Calculated properties

Ni₃Sb₄O₆F₆ in #217 by r²SCAN+U -> magnetic moment 0.0 μB/atom